formula & space group & case & theory & remark & result & measured \\
\hline
KTaI₆ & C2/m & - & MGGAC & - & directionally averaged hole effective mass (harmonic mean) 1.680 m0 & - \\
ordered Hg₀.₅Mg₀.₅S₀.₂₅Se₀.₇₅ & P3m1 & - & GLLB-SC & - & directionally averaged hole effective mass (harmonic mean) 0.283 m0 & - \\
orthorhombic inverse perovskite Sr₃SiO & - & ε_biax = +2.4% in the (001) plane & DFT (r2SCAN) & - & directionally averaged hole effective mass (harmonic mean) 0.278 m0; ΔE vs. the undeformed cell 8.137 meV per atom; mean in-plane stress σ∥ (positive = tensile) 2.088 GPa & - \\
Sr₆TeS₄Se & C2/m & P = 2 GPa & SCAN+rVV10 & - & directionally averaged hole effective mass (harmonic mean) 0.519 m0 & - \\
chalcopyrite copper aluminium ditelluride & - & uniaxially strained by -2.25% along [001] & GLLB-SC & - & directionally averaged hole effective mass (harmonic mean) 0.320 m0 & - \\
Hg2Cd3S4Se & I-4m2 & - & DFT (LDA) & doubtful: the gap is so narrow that the bands may be inverted & directionally averaged hole effective mass (harmonic mean) 0.090 m0 & - \\
C₆H₈S₄ & P1 & P = 4 GPa & HSE06+D3(BJ) & doubtful & directionally averaged hole effective mass (harmonic mean) 2.255 m0 & - \\
C₁₄H₁₈Br₂At₂N₂ & P-1 & P = 1.5 GPa & DFT (PBEsol) & doubtful & directionally averaged hole effective mass (harmonic mean) 1.660 m0 & - \\
LaH2Br & R-3m & +0.75% shear strain between [11-20] and [0001] & r²SCAN+D3(BJ) & - & directionally averaged hole effective mass (harmonic mean) 0.564 m0; ΔE vs. the undeformed cell 0.041 meV per atom; shear stress σs 0.079 GPa & - \\
ordered Ga₀.₇₅Al₀.₂₅N & P3m1 & uniaxially strained by -0.8% along [0001] & DFT (PBEsol) & - & directionally averaged hole effective mass (harmonic mean) 0.670 m0; ΔE vs. the undeformed cell 0.803 meV per atom; uniaxial tensile stress (negative in compression) -2.761 GPa & - \\
Mg₃Zn₃S₂Se₄ & P3m1 & - & TASK & - & directionally averaged hole effective mass (harmonic mean) 0.539 m0 & - \\
BaPbTi₂O₆ & Pmm2 & - & TPSS & doubtful & directionally averaged hole effective mass (harmonic mean) 0.908 m0 & - \\
Mg4MnCd3S4Te4 & Cm & +4.5% uniaxial strain along [010] & DFT (r2SCAN) & doubtful & directionally averaged hole effective mass (harmonic mean) 0.711 m0 & - \\
thallous nitrite (TlNO₂) & P3₁21 & ε_biax = -1.2% in the (0001) plane & DFT (r2SCAN) & doubtful & directionally averaged hole effective mass (harmonic mean) 1.498 m0 & - \\
alpha-N & Pa-3 & -1.2% uniaxial strain along [110] & TASK & doubtful & directionally averaged hole effective mass (harmonic mean) 8.771 m0 & - \\
Na2BaSrB2O6 & Cm & +2% biaxial strain in the (100) plane & DFT (r2SCAN) & doubtful: two programs disagree under PBEsol & directionally averaged hole effective mass (harmonic mean) 2.508 m0 & - \\
W3MoO12 & Pmmm & +0.8% biaxial strain in the (010) plane & DFT (r2SCAN) & doubtful & directionally averaged hole effective mass (harmonic mean) 1.696 m0 & - \\
ordered Cs₂Na₀.₅Li₀.₅BP₂ & Cm & - & WC & - & directionally averaged hole effective mass (harmonic mean) 1.321 m0 & - \\
PbBiSe₂F & P4/nmm & - & DFT (r2SCAN) & doubtful & directionally averaged hole effective mass (harmonic mean) 0.211 m0 & - \\
wurtzite-derived Zn₂PN₃ & - & +2.4% [100] uniaxial strain, lateral dimensions fixed & hybrid DFT (HSE06) & doubtful & directionally averaged hole effective mass (harmonic mean) 0.832 m0 & - \\
magnesium hafnate (MgHfO₃) & P4mm & - & LDA+U & doubtful & directionally averaged hole effective mass (harmonic mean) 1.716 m0 & - \\
scheelite lutetium orthoniobate & I4₁/a & - & DFT (r2SCAN) & - & directionally averaged hole effective mass (harmonic mean) 2.052 m0 & - \\
PbMg7S6Se2 & P3m1 & on the lattice of CdMg7S6Se2 & DFT (r2SCAN) & - & directionally averaged hole effective mass (harmonic mean) 3.533 m0 & - \\
8H-zinc(II) sulfide & P6₃mc & +2.4% equibiaxial strain in (11-20), other strain components zero & DFT (PBEsol) & - & directionally averaged hole effective mass (harmonic mean) 0.405 m0; ΔE vs. the undeformed cell 11.24 meV per atom; mean in-plane stress σ∥ (positive = tensile) 3.973 GPa & unstrained ZnS (phase not stated): hole mass 0.57 m_e (average weighted mass) \\